Task: estimate the BLYP result for Mo2P2O (R-3m).
Answer: average volume per atom 19 Å3/atom

Task: estimate the GGA-PBE result for Ga3Nb (I4/mmm).
Answer: heat of formation -0.3 eV atom⁻¹

Q: What does PBE+D3 give for ordered Ba0.5Sr0.5O2 (Pmmn) (2/2 superlattice)?
A: The m_e* is 0.58 m_e.

Q: What does GGA-PBE give for a 2D sheet of NbSe2 (niobium(IV) selenide) (bilayer, parallel stacking, Se over Se)?
A: The mean density of states in a window of roughly ±0.2 eV centred on E_F is 0.885 states/eV per atom.

Task: estimate the PET-MAD-S 1.6 (machine-learned potential) result for Ag3Li (P6_3/mmc).
Answer: average volume per atom 17 Å3/atom

Task: estimate the GGA-PBEsol result for Na2O (sodium monoxide) (Pn-3m) (remark: doubtful).
Answer: direction-averaged hole mass m_h (harmonic mean) 0.792 m_e

Q: What does MS2 give for ordered NaAgTe0.5Se0.5 (P4mm) (1/1 superlattice)?
A: The m_e* is 0.09 m_e.

Task: estimate the PBEsol+D3 result for GeC3 (P-4m2).
Answer: heat of formation 0.8 eV atom⁻¹

Task: estimate the LDA result for a 2D sheet of CoO2 (cobalt(IV) oxide) (parallel-stacked bilayer, O on top of Co).
Answer: mean density of states in a window of roughly ±0.2 eV centred on E_F 0.876 states/eV per atom, spin polarization near E_F -51.83 % and largest local spin magnetic moment μ_spin 0.622 μ_B

Q: What does GGA-PBEsol give for PdCoSbAs (Pmm2)?
A: The heat of formation is -0.3 eV atom⁻¹.

Q: What does GFN1-xTB (tight binding) give for ordered Mo0.5W0.5SSe0.75Te0.25 (Pm) (2/2 superlattice) (remark: doubtful: it relaxed to a cell whose proportions differ from the given one's by over 8%)?
A: The direction-averaged hole mass m_h (harmonic mean) is 2.026 m_e.

Q: What does LDA give for a 2D sheet of MoTe2 (molybdenum(IV) telluride) (double layer, interlayer rotation 180°, Te at the Mo top site)?
A: The bilayer E_bind per unit area is 0.249 J m⁻².

Task: estimate the PET-OMat-S+D3(BJ) (machine-learned potential) result for 3R-MoSSe (R3m).
Answer: polycrystalline shear modulus in the Voigt-Reuss-Hill approximation 35.83 GPa, E_VRH 89.60 GPa, elastic constant C11 195.0 GPa, elastic constant C12 50.46 GPa, elastic constant C13 17.95 GPa and elastic constant C33 64.20 GPa

Task: estimate the GGA-PBE result for NaAgCl2 (P4/mmm) (3 + 3 superlattice).
Answer: m_e* 0.41 m_e

Q: What does PBE+D3(BJ) give for a 2D sheet of ordered In0.5Ga0.5S (double layer, interlayer rotation 180°, S at the In top site) (remark: doubtful)?
A: The electron affinity (EA) is 4.9 eV.

Task: estimate the GGA-PBEsol result for Ga2PSb (Cm).
Answer: average volume per atom 24 Å3/atom

Q: What does GGA-PBE give for ordered InSb0.5As0.5 (P3m1) (1/1 superlattice)?
A: The D_calc is 5.358 g/cm^3, the average nearest-neighbor distance is 2.734 angstrom, the lattice parameter a is 4.525 angstrom, the lattice parameter c is 7.449 angstrom, the Sb–neighbour distance averaged over the 4 closest atoms is 2.833 angstrom and the As–neighbour distance averaged over the 4 closest atoms is 2.727 angstrom.

Task: estimate the GGA-PBE result for ordered YTa0.5Nb0.5O4 (P-1) (2/2 superlattice) (remark: doubtful: it includes the strain energy of another functional's geometry).
Answer: heat of formation -3.2 eV atom⁻¹

Task: estimate the PBE+D3 result for ordered ZnS0.5Se0.5 (P3m1).
Answer: direction-averaged hole mass m_h (harmonic mean) 0.326 m_e

Q: What does GGA-PBE give for indium monoantimonide-I?
A: The lattice parameter a is 6.636 angstrom, the D_calc is 5.376 g/cm^3, the average nearest-neighbor distance is 2.874 angstrom and the In–neighbour distance averaged over the 4 closest atoms is 2.874 angstrom.
Experiment gives it a = 6.479 Å (298 K) and a density of 5778 kg/m³ (sphalerite).

Task: estimate the GGA-PBEsol result for NbMoSe2S2 (P-6m2) (4 + 4 superlattice).
Answer: mean density of states in a window of roughly ±0.4 eV centred on E_F 0.394 states/eV per atom

Q: What does r²SCAN give for AgAl (Pmma) (3/3 superlattice)?
A: The mean density of states in a window of roughly ±0.4 eV centred on E_F is 0.254 states/eV per atom.

Task: estimate the PET-MAD-S 1.6 (machine-learned potential) result for NbYN2S (P-6m2).
Answer: heat of formation -1.7 eV atom⁻¹

Q: What does LDA give for SnCoAg2 (Pm)?
A: The magnetic moment per atom is 0.3 μ_B/atom.